Computed values

Within mBEEF, a two-dimensional crystal of Ge2O3 (R-3) (2L) is found to have a calculated smallest valence-to-conduction band gap at the same k-point of 4.096 eV.